First-principles data

GGA-PBE gives the (0001) surface of V-Mn compound V₂Mn (space group P3̄m1) (d_slab = 13.0 Å) (remark: doubtful) a mean distance to the nearest neighbour of 2.456 Å, a distance between the film's outermost nuclei of 11.76 Å and a shortest distance between two atoms of 2.421 Å.

GGA-PBEsol gives the (110) surface of titanium vanadium germanide TiVGe₄ (space group F222) (d_slab = 6.4 Å) a mean distance to the nearest neighbour of 2.494 Å, a distance between the film's outermost nuclei of 6.069 Å and a shortest distance between two atoms of 2.465 Å.

GGA-PBE predicts that a (0001) thin film of Tl (roughly 14 Å in thickness, outermost Tl sites occupied by Cd) has a mean distance to the nearest neighbour of 3.374 Å, a height between the outermost atoms of 10.88 Å and a distance from a replaced site to the nearest atom of the rest of the film of 3.336 Å.

GGA-PBEsol predicts that the (112̄0) surface of magnesium cadmium zinc oxide MgCdZn₂O₄ (space group P3m1) (d_slab = 6.6 Å) has a mean distance to the nearest neighbour of 1.936 Å, a distance between the film's outermost nuclei of 5.591 Å and a shortest distance between two atoms of 1.850 Å.

GGA-PBEsol predicts that a sheet of HfSn3S4Se4 has a mean distance to the nearest neighbour of 2.609 Å, a height between the outermost atoms of 3.257 Å, a lattice constant a of 7.427 Å, a lattice constant b of 12.87 Å, a mean distance from Hf to its 6 nearest neighbours of 2.604 Å and a mean distance from Sn to its 6 nearest neighbours of 2.644 Å.

GGA-PBE predicts that the (001) surface of HfGa2-type TiAl₂ (d_slab = 18.2 Å) has a mean distance to the nearest neighbour of 2.736 Å, a distance between the film's outermost nuclei of 16.42 Å and a shortest distance between two atoms of 2.695 Å.

r²SCAN+D3(BJ) gives a 2D form of WSeTe (space group P3̄m1) (2 monolayers) a mean distance to the nearest neighbour of 2.602 Å, a height between the outermost atoms of 10.13 Å and a mean spacing of the layers of 6.576 Å.

GGA-PBEsol predicts that the (100) surface of Bi₂O₂S (space group I4/mmm) (d_slab = 7.6 Å) has a mean distance to the nearest neighbour of 2.279 Å, a distance between the film's outermost nuclei of 6.093 Å and a shortest distance between two atoms of 2.090 Å.

GGA-PBE predicts that the (010) surface of Ge₂BiSbTe₅ (space group Cm) (d_slab = 6.2 Å) has a mean distance to the nearest neighbour of 2.801 Å, a distance between the film's outermost nuclei of 3.631 Å and a shortest distance between two atoms of 2.716 Å.

GGA-PBEsol gives the (112̄0) surface of ordered CdSe₀.₅Te₀.₅ (space group R3m) (d_slab = 11.1 Å) a mean distance to the nearest neighbour of 2.641 Å, a distance between the film's outermost nuclei of 9.595 Å and a shortest distance between two atoms of 2.566 Å.

GGA-PBEsol gives a (001) thin film of aluminum tantalum oxide AlTaO₄ (roughly 10 Å in thickness, outermost O sites occupied by Te) a mean distance to the nearest neighbour of 2.017 Å, a height between the outermost atoms of 11.15 Å and a distance from a replaced site to the nearest atom of the rest of the film of 2.605 Å.

rev-vdW-DF2 gives a 2D form of CdP₂SnS₆ (space group R3̄) (2 monolayers) a mean distance to the nearest neighbour of 2.199 Å, a height between the outermost atoms of 9.904 Å and a mean spacing of the layers of 6.480 Å.

GGA-PBEsol predicts that the (010) surface of ordered AlP₀.₇₅As₀.₂₅ (space group Cm) (d_slab = 9.8 Å) has a mean distance to the nearest neighbour of 2.355 Å, a distance between the film's outermost nuclei of 8.437 Å and a shortest distance between two atoms of 2.316 Å.

GGA-PBEsol gives a (100) thin film of Pd-Ni compound PdNi (thickness ≈ 13 Å, indexed as {111} in the underlying cubic cell, Au substituted for the outermost Pd) a mean distance to the nearest neighbour of 2.509 Å, a height between the outermost atoms of 11.05 Å and a distance from a replaced site to the nearest atom of the rest of the film of 2.592 Å.

r²SCAN predicts that the (101̄0) surface of hexagonal GaP (d_slab = 16.6 Å) has a mean distance to the nearest neighbour of 2.330 Å, a distance between the film's outermost nuclei of 14.81 Å and a shortest distance between two atoms of 2.244 Å.

GGA-PBE gives a (010) thin film of ordered Ba₀.₅Sr₀.₅Mg (thickness ≈ 8 Å, indices referred to the ordered cell, La substituted for the outermost Ba) a mean distance to the nearest neighbour of 3.346 Å, a height between the outermost atoms of 6.224 Å and a distance from a replaced site to the nearest atom of the rest of the film of 3.228 Å.